Calculated properties

At the r2SCAN meta-GGA level, ordered Ga0.6Al0.4As0.2Sb0.8 (#160) shows a heat of formation of -0.27 eV/atom.
According to SevenNet-0 (machine-learned potential), Ca2H2O2ClBr (#156) has a heat of formation of -2.14 eV/atom.